Simulation summary

SevenNet-l3i5 (machine-learned potential) predicts that Co4Fe8Ge3Sn [P-43m, No. 215] has a longitudinal speed of sound in a polycrystal of 4.419 km/s, a transverse speed of sound in a polycrystal of 1.845 km/s and an elastic Debye temperature of 269.7 K.
r²SCAN gives AuGdMg2 [I4/mmm, No. 139] a longitudinal speed of sound in a polycrystal of 3.566 km/s, a transverse speed of sound in a polycrystal of 1.864 km/s and an elastic Debye temperature of 226.0 K.
PET-OMat-S (machine-learned potential) predicts that Cr3Sn [Pm-3n] has a longitudinal speed of sound in a polycrystal of 6.158 km/s, a transverse speed of sound in a polycrystal of 3.107 km/s and an elastic Debye temperature of 434.6 K.
PET-OMat-S (machine-learned potential) gives FeGaNiTi [F-43m, No. 216] (remark: not the ground state) a longitudinal speed of sound in a polycrystal of 5.471 km/s, a transverse speed of sound in a polycrystal of 2.458 km/s and an elastic Debye temperature of 355.0 K.
PBEsol predicts that AuNi2 [P-3m1, No. 164] has a longitudinal speed of sound in a polycrystal of 4.548 km/s, a transverse speed of sound in a polycrystal of 2.145 km/s and an elastic Debye temperature of 306.0 K.
SevenNet-l3i5 (machine-learned potential) gives Mo5Ti3 [Im-3m, No. 229] (on the lattice of V3Mo5) a longitudinal speed of sound in a polycrystal of 6.202 km/s, a transverse speed of sound in a polycrystal of 2.212 km/s and an elastic Debye temperature of 303.5 K.
MACE-MPA-0 (machine-learned potential) gives LiHfPtGa [F-43m] a longitudinal speed of sound in a polycrystal of 4.543 km/s, a transverse speed of sound in a polycrystal of 2.269 km/s and an elastic Debye temperature of 304.2 K.
PET-OMat-S (machine-learned potential) gives Cu2Yb [Fd-3m, No. 227] a longitudinal speed of sound in a polycrystal of 3.700 km/s, a transverse speed of sound in a polycrystal of 1.791 km/s and an elastic Debye temperature of 236.2 K.
EAM (force field) predicts that AgNi3 [Pm-3m, No. 221] has a longitudinal speed of sound in a polycrystal of 4.324 km/s, a transverse speed of sound in a polycrystal of 2.006 km/s and an elastic Debye temperature of 287.2 K.
vdW-DF2 gives ordered W0.25Mo0.75 [Fm-3m, No. 225] (at 5 GPa) a longitudinal speed of sound in a polycrystal of 5.934 km/s, a transverse speed of sound in a polycrystal of 3.173 km/s and an elastic Debye temperature of 414.1 K.
PBEsol predicts that AlTi4W5 [P4/mmm] (remark: doubtful) has a longitudinal speed of sound in a polycrystal of 4.768 km/s, a transverse speed of sound in a polycrystal of 2.113 km/s and an elastic Debye temperature of 285.3 K.
Measurements on OSr (Fm-3m) find a longitudinal speed of sound of 5.674 km/s (rock salt, single crystal, 300 K, Hill average from single-crystal constants, ultrasonic pulse), a transverse speed of sound of 3.49 km/s (240 K, Hill average of single-crystal elastic constants) and a Debye temperature of 438.1 K (rock salt, 298 K, from elastic constants, Hill average of single-crystal elastic constants, ultrasonic pulse). MACE-MPA-0 (machine-learned potential) gives rock-salt OSr [Fm-3m, No. 225] a longitudinal speed of sound in a polycrystal of 5.742 km/s, a transverse speed of sound in a polycrystal of 3.397 km/s and an elastic Debye temperature of 431.1 K.
MACE-MPA-0 (machine-learned potential) predicts that NV4 [Pm-3m, No. 221] has a longitudinal speed of sound in a polycrystal of 6.385 km/s, a transverse speed of sound in a polycrystal of 2.346 km/s and an elastic Debye temperature of 343.6 K.
PET-OMat-S (machine-learned potential) predicts that Ni3S4Zn [P-43m, No. 215] has a longitudinal speed of sound in a polycrystal of 3.799 km/s, a transverse speed of sound in a polycrystal of 2.057 km/s and an elastic Debye temperature of 267.8 K.
MACE-MPA-0 (machine-learned potential) predicts that SrSnS3 [Pm-3m] has a longitudinal speed of sound in a polycrystal of 4.833 km/s, a transverse speed of sound in a polycrystal of 2.498 km/s and an elastic Debye temperature of 284.2 K.
r²SCAN gives B8FeMn [P2/m, No. 10] a longitudinal speed of sound in a polycrystal of 11.45 km/s, a transverse speed of sound in a polycrystal of 7.210 km/s and an elastic Debye temperature of 1226 K.
PBEsol predicts that CoCu11 [C2/m, No. 12] has a longitudinal speed of sound in a polycrystal of 5.224 km/s, a transverse speed of sound in a polycrystal of 2.578 km/s and an elastic Debye temperature of 384.8 K.
MACE-MPA-0 (machine-learned potential) gives In2Ir [Fm-3m, No. 225] (on the lattice of IrPb2) a longitudinal speed of sound in a polycrystal of 2.487 km/s, a transverse speed of sound in a polycrystal of 1.273 km/s and an elastic Debye temperature of 145.1 K.
MACE-MPA-0 (machine-learned potential) gives Co4ReTi [F-43m, No. 216] a longitudinal speed of sound in a polycrystal of 5.682 km/s, a transverse speed of sound in a polycrystal of 3.008 km/s and an elastic Debye temperature of 436.5 K.
r²SCAN predicts that MnNi2Ta [P4/mmm, No. 123] has a longitudinal speed of sound in a polycrystal of 5.379 km/s, a transverse speed of sound in a polycrystal of 2.976 km/s and an elastic Debye temperature of 425.5 K.
PET-OMat-S (machine-learned potential) predicts that CrCuPt6 [Fm-3m, No. 225] has a longitudinal speed of sound in a polycrystal of 4.182 km/s, a transverse speed of sound in a polycrystal of 2.095 km/s and an elastic Debye temperature of 285.6 K.
PET-OMat-S (machine-learned potential) gives AlCr4Mn [F-43m, No. 216] a longitudinal speed of sound in a polycrystal of 6.648 km/s, a transverse speed of sound in a polycrystal of 3.473 km/s and an elastic Debye temperature of 499.8 K.
PBEsol predicts that FeCo2PtNi4 [Pmmm] has a longitudinal speed of sound in a polycrystal of 5.795 km/s, a transverse speed of sound in a polycrystal of 3.124 km/s and an elastic Debye temperature of 464.7 K.
PBEsol gives Ru4Co2PtNi [Amm2] a longitudinal speed of sound in a polycrystal of 5.954 km/s, a transverse speed of sound in a polycrystal of 3.129 km/s and an elastic Debye temperature of 448.9 K.
PET-MAD-S 1.6 (machine-learned potential) gives SnW3 [Pm-3n, No. 223] a longitudinal speed of sound in a polycrystal of 4.769 km/s, a transverse speed of sound in a polycrystal of 2.693 km/s and an elastic Debye temperature of 348.8 K.
EAM (force field) predicts that Co3Zr [Pm-3m, No. 221] has a longitudinal speed of sound in a polycrystal of 5.553 km/s, a transverse speed of sound in a polycrystal of 2.804 km/s and an elastic Debye temperature of 394.3 K.
PET-MAD-S 1.6 (machine-learned potential) gives La2Au6In [Fm-3m] a longitudinal speed of sound in a polycrystal of 2.949 km/s, a transverse speed of sound in a polycrystal of 0.985 km/s and an elastic Debye temperature of 117.0 K.
PBEsol predicts that MgZn3Po4 [P-43m] has a longitudinal speed of sound in a polycrystal of 2.943 km/s, a transverse speed of sound in a polycrystal of 1.475 km/s and an elastic Debye temperature of 154.6 K.
PBEsol gives AgGeRh2 [Pm-3m, No. 221] a longitudinal speed of sound in a polycrystal of 4.875 km/s, a transverse speed of sound in a polycrystal of 2.165 km/s and an elastic Debye temperature of 299.2 K.
MACE-MPA-0 (machine-learned potential) predicts that AlN2Ti7 [Fm-3m, No. 225] has a longitudinal speed of sound in a polycrystal of 7.540 km/s, a transverse speed of sound in a polycrystal of 4.223 km/s and an elastic Debye temperature of 577.6 K.
r²SCAN predicts that Co2Pt7 [Fmmm, No. 69] has a longitudinal speed of sound in a polycrystal of 4.406 km/s, a transverse speed of sound in a polycrystal of 2.213 km/s and an elastic Debye temperature of 302.8 K.
PBEsol predicts that CaCe3Se4 [Cmmm, No. 65] has a longitudinal speed of sound in a polycrystal of 4.343 km/s, a transverse speed of sound in a polycrystal of 2.515 km/s and an elastic Debye temperature of 283.8 K.